Computed values

| Compound | Space group | Case | Method | Calculated occupied-unoccupied gap [eV] |
|---|---|---|---|---|
| thorium cobalt antimonide ThCoSb | #216 | V_Sb⁰ center, 48-atom host supercell | r²SCAN | 0.000 |